DFT results

At the r2SCAN+rVV10 level, C₃₂H₂₂CuN₈O₄S₄ in P1 shows a Curie Weiss temperature of -1.2 K.
According to r2SCAN, the Fe-Co compound Fe₂Co₃ in C2/m has a states at the Fermi level of 0.58 per eV per atom.
At the r2SCAN level, yttrium platinum gallium germanide (Y₃PtGa₃Ge₂) in P6̄2m shows an elastic constant (C11) of 112 GPa, an elastic constant (C12) of 83.5 GPa, an elastic constant (C13) of 61.1 GPa, an elastic constant (C33) of 187 GPa and an elastic constant (C44) of 71.3 GPa.
At the r2SCAN level, YSc2HfN4 in P2/m shows a width of hyperbolic range of 0.00 eV and a mean interband ε2 from 800 to 2500 nm of 0.88.
At the r2SCAN level, Sr5Ge2Si in I4/mcm shows a calculated band gap of 0.00 eV.
According to r2SCAN+U, cesium neptunium bromide (Cs₃Np₂Br₉) in R3̄c has an electrons per atom (filled shells, Cs 5p) of 6.0, a band centre from the valence band top (filled shells, Cs 5p) of -7.92 eV, an electrons per atom (filled shells, Np 6d) of 1.8, an electrons per atom (filled shells, Np 5f) of 4.2, a band centre from the valence band top (filled shells, Np 5f) of -0.22 eV and an electrons per atom (filled shells, Br 4p) of 5.5.
According to r2SCAN, ScRu2Sn in P4/mmm has a nearest neighbours (Ru–Sn) of 2.74 Å and a nearest neighbours (Sc–Ru) of 2.80 Å.
At the r2SCAN level, cerium silicide (Ce₂Si₇) in Cmmm shows a mean Bader charge (Ce) of 1.35 e and a mean Bader charge (Si) of -0.39 e.
According to r2SCAN, the Cr-Mn-Rh-Ga compound CrMnRh₄Ga₂ in P4/mmm has a mean Bader basin volume (Cr) of 9.7 Å³, a mean Bader basin volume (Mn) of 10.0 Å³, a mean Bader basin volume (Rh) of 16.7 Å³ and a mean Bader basin volume (Ga) of 11.3 Å³.
According to HSE06, Rb2WSCl5 in I4mm has a sizes of the largest moments within atomic spheres (W) of 0.58 μB.
According to r2SCAN, lead gadolinium silver sulfide (PbGdAgS₃) in C2/m has an electrons per atom (filled shells, Ag 4d) of 9.8, a band centre from the valence band top (filled shells, Ag 4d) of -3.40 eV, an electrons per atom (filled shells, Pb 6s) of 2.0, a band centre from the valence band top (filled shells, Pb 6s) of -7.33 eV, an electrons per atom (filled shells, Pb 6p) of 1.4 and an electrons per atom (filled shells, Gd 5d) of 1.8.
At the r2SCAN level, Zn₂PrPN₄ in I4̄2m shows a nearest neighbours (P–N) of 1.66 Å, a nearest neighbours (Zn–N) of 2.06 Å and a nearest neighbours (Pr–N) of 2.51 Å.
According to r2SCAN, the V-Ni-In compound VNi₁₂In₃ in P4/mmm has a site moments (V) of -0.08 μB.
According to r2SCAN, LiNaB₄O₇ in Fdd2 has a r2SCAN gap without the coupling of 6.68 eV.
At the r2SCAN level, NiRhZnGe in I-4m2 shows a unscreened plasma energy of free electrons of 6.05 eV, a least unscreened plasma energy over polarisations of 4.89 eV, a lowest plasmon of 18.40 eV, a sunlight absorbed by an opaque piece of 41 %, a daylight through a 10 nm film of 27 % and a width of hyperbolic range of 0.00 eV.
At the r2SCAN level, the Ni-Ag-Au compound NiAgAu in P4/nmm shows a mean interband ε2 from 800 to 2500 nm of 29.